Computed values

- BaGeOsO6 in P312, (11-20) facet, 5.2 Å thick film: PBEsol electron affinity (EA) 3.95 eV
- Sn5SSe4 in C2/m, (110) surface, 7.9 Å film: HLE16 electron affinity (EA) 4.29 eV
- AlSiO3, (10-10) film, about 8 Å thick (on the ordered crystal's own axes): PBEsol electron affinity (EA) 2.26 eV
- Mg2PbS3, (11-20)-oriented slab, slab thickness of about 8 Å, surface indexed in the ordered cell: MS-PBEl electron affinity (EA) 2.91 eV
- Si3Ge2Sn in Cm, (010) facet, film thickness: 6.0 Å, termination: H: PBEsol electron affinity (EA) 3.39 eV
- MgZn3Te4, (11-20)-oriented slab, around 11 angstroms thick, outermost tellurium swapped out for selenium: r2SCAN electron affinity (EA) 3.08 eV
- Ag2HgI4 in I-42m, (101) facet, 22.6 Å thick film: GAM electron affinity (EA) 4.27 eV
- HfTi2SiO8 in Imm2, (010) facet, 9.7 Å thick film: r2SCAN electron affinity (EA) 5.68 eV
- BiSbS3 in C2/m, isolated sheet, 2-layer stack: rev-vdW-DF2 electron affinity (EA) 5.21 eV
- NaHS in R3m, (11-20) surface, 15.5 Å film: PBEsol electron affinity (EA) 2.29 eV
- AgPbI3 in Cmc21, isolated sheet, 1-layer: LDA electron affinity (EA) 4.01 eV
- SnGeSi4 in I-4m2, (100) facet, film thickness: 4.0 Å, termination: H: optPBE-vdW electron affinity (EA) 3.31 eV